DFT results

[DFT-PBE] WReO6 in P4/mmm, no. 123 (remark: doubtful: it includes the strain energy of another functional's geometry): E_form = -1.89 eV/atom
[PET-OMat-S (machine-learned potential)] ordered Ge0.125Si0.875C in P3m1, no. 156: E_form = -0.18 eV/atom
[DFT (LDA)] Nb2S5 in I4/mmm, no. 139: E_form = -0.56 eV/atom
[MACE-MPA-0+D3(BJ) (machine-learned potential)] BaAl2HfO6 in I-42m, no. 121: E_form = -3.13 eV/atom
[PBE+U] V3Mn3Tl4O12 in F222: E_form = -1.54 eV/atom
[MS2] ScAl3B2N6 in P1, no. 1 (remark: doubtful: it includes the strain energy of another functional's geometry): E_form = -1.30 eV/atom
[PBE+U] A-site-ordered perovskite ErMn4Cu3O12: E_form = -1.84 eV/atom
[DFT (LDA)] ordered Sn0.2Si0.3Ge0.5 in Imm2, no. 44: E_form = 0.05 eV/atom
[DFT (LDA)] Hg2AsBr in R3m: E_form = -0.21 eV/atom
[DFT-PBEsol] MgCd2ZnO4 in Cm, no. 8: E_form = -1.52 eV/atom
[PBE+D3(BJ)] PbAl2SiO6 in P-3m1, no. 164: E_form = -2.11 eV/atom
[DFT-r2SCAN] MgZn5O6 in P3m1, no. 156 (remark: doubtful: it includes the strain energy of another functional's geometry): E_form = -1.87 eV/atom
[DFT-PBE] Y2Sc3N5 in R-3m: E_form = -1.79 eV/atom
[DFT (LDA)] Co3Pt3PdZn in P4mm (remark: doubtful: it includes the strain energy of another functional's geometry): E_form = -0.13 eV/atom
[DFT (LDA)] ScGeBi3Se7 in P3m1 (remark: doubtful: it includes the strain energy of another functional's geometry): E_form = -0.59 eV/atom
[DFT (LDA)] PbZrO3 in Amm2 (remark: doubtful: it includes the strain energy of another functional's geometry): E_form = -2.77 eV/atom